PbTiO$_{3}$ in its perovskite form ((001) film at +1% biaxial strain, space group Amm2, pseudocubic axes a ≤ b) was studied in r2SCAN+rVV10 (remark: this method missed its lab check; the cell is polar, so this may be a frozen ferroelectric's response; r2SCAN+rVV10 missed a lab check of how strain shifts anatase's soft mode), where its soft-mode frequency along a equals 41 cm-1, its soft-mode frequency along b equals 41 cm-1, its soft-mode frequency along c equals 67 cm-1, its soft-mode share of the ionic permittivity along a equals 0.91, its soft-mode share of the ionic permittivity along b equals 0.91 and its soft-mode share of the ionic permittivity along c equals 0.78.
Within DD-r2SCAN, interstitial Cu in zinc-blende GaAs (F-43m) (in its lowest form at each charge) is found to have a relaxation volume (charge +1, Fermi level at the valence band top) of 9.5 Å³, a relaxation volume (charge +1, Fermi level at the conduction band bottom) of 27.8 Å³, a slope of the formation energy with tensile biaxial strain in the (001) plane (charge +1, Fermi level at the valence band top) of -51 meV/% and a slope of the formation energy with tensile strain under uniaxial stress along [110] (charge +1, Fermi level at the valence band top) of -25 meV/%.
Within r2SCAN+rVV10, P21/c ZrO$_{2}$ with 6.25% of the cations replaced by Sr and 6.25% by Mo (stress-free, one quasi-random Zr28Sr2Mo2O64 cell) is found to have a mean Bader charge of Sr of 1.58 e, a mean Bader charge of Zr of 2.68 e, a mean Bader charge of Mo of 2.85 e and a mean Bader charge of O of -1.31 e.
The reaction O-H* + PH3 → O-PH2* + H2 on methylated amorphous SiO$_{2}$ as a model for SiOCH, with 2.8 Si–CH$_{3}$ nm⁻² and 1.4 OH nm⁻² (1.45 nm² cell, gas at 10 Pa) was studied in transition-state theory on optB88-vdW//r2SCAN+rVV10 (remark: r2SCAN+rVV10 missed its lab check on sticking probabilities; one patch of a glass that a learned potential made; the slab may have a lower form), where its log10 of the net rate per site in s⁻¹, ignoring competing reactions (150 °C) equals -27.4, its log10 of the net rate per site in s⁻¹, ignoring competing reactions (250 °C) equals -22.0, its log10 of the net rate per site in s⁻¹, ignoring competing reactions (350 °C) equals -18.3 and its log10 of the net rate per site in s⁻¹, ignoring competing reactions (450 °C) equals -15.6.
HfO2 (P21/c) (baddeleyite structure, axes a < b < c, β = 100°) was studied in r2SCAN (remark: on a k-mesh that may miss the band edges), where its calculated band gap equals 4.55 eV. Experimentally, HfO2 (phase not stated) has a band gap of 5.8 eV (approximate value).
Within RPBE//rev-vdW-DF2, the reaction CHCHC* → C2H2* + C* on Ni/Si-terminated NiSi(010) (axes b < a < c) (remark: not checked against measurements) is found to have a reaction energy (each species adsorbed separately) of 0.46 eV.
Within r2SCAN+rVV10//rev-vdW-DF2, the reaction Mo(N(CH3)2)* + O* → Mo(CH3NCH2)* + OH* on Mo(111) (remark: this method puts whole depositions too far uphill) is found to have a reaction energy (each species adsorbed separately) of 0.54 eV.
A Zn atom (neighbours O at 1.93, 1.94, 1.96 and 2.03 Å; nearest metal Zn at 2.91 Å; 4.52 Å from the defect) at interstitial H (charge 0; as H on metal; nearest metals Zn at 1.7 Å, In at 2.3 Å, In at 2.5 Å, In at 3.1 Å and Zn at 3.2 Å) in amorphous phase of In-Ga-Zn-O with 5:1:6 cation stoichiometry was studied in HSE06 on r2SCAN geometries (remark: a learned potential made the glass; the structure isn't a minimum in HSE06; the isotropic part lacks core polarization; this form is never the stable one in HSE06), where its isotropic ⁶⁷Zn hyperfine coupling equals -2.0 MHz, its principal ⁶⁷Zn hyperfine value (smallest in size) equals -1.0 MHz, its principal ⁶⁷Zn hyperfine value (middle in size) equals -2.1 MHz and its principal ⁶⁷Zn hyperfine value (largest in size) equals -2.9 MHz.
the gas-phase dissociation AlH2(tBu) → AlH(tBu) + H was studied in ωB97M-V//ωB97X-D3(BJ) (remark: not checked against measurements), where its bond dissociation energy at 0 K equals 3.62 eV.
Within ωB97M-V/SMD//B3LYP-D4, the intermediate in the aqueous cleavage of the Zn-O bond of Zn(OH)(H2O)2-OGa(OH)2(H2O) (a cluster model of an oxide of In, Ga, Zn or Sn, such as IGZO or ITO) by F⁻ (3 further explicit waters, etchant at 1 mol/L, a path on which the metal first binds the new group; at this point: with the bond whole and a new group other than water on the metal) is found to have a Zn-O Wiberg bond order (bond to the leaving group) of 0.13, an intrinsic atomic orbital charge on the central Zn of 1.57 e, an intrinsic atomic orbital charge on the leaving O of -0.96 e and a Zn-F Wiberg bond order (new bond) of 0.17.
Within PBE0-D3(BJ) on r2SCAN+rVV10 geometries, one He atom in a-SiOC (9 at.% C, H-free, Si$_{42}$C$_{10}$O$_{64}$ supercell) (at one cell's bottleneck, in a ring of 12 Si, 1 C and 11 O atoms, centred 2.86 Å from the nearest atom of the undisturbed glass, closest contact He to O 2.87 Å) (remark: not checked against measurements; the glass is a bond-switching model; the top is approximate, as no saddle converged) is found to have a barrier to permeation (highest point of the easiest path through the glass, relative to the free gas) of -0.03 eV and a barrier to diffusion (highest point of the easiest path through the glass, relative to the lowest site) of 0.01 eV.
A vacant Zn site (VZn) in ZnO (zinc oxide) (charge -1, spin 1/2, about Cs symmetry, nucleus: Zn with 4 O at 1.89 to 2.02 Å, 5.18 Å from the atom with the most spin, mean of 2 alike) was studied in DD-PBE0 on HSE06 geometries, where its quadrupole coupling eQVzz/h of ⁶⁷Zn equals -17.2 MHz and its net spin on the atom (in its Voronoi cell) equals 0.001 electrons.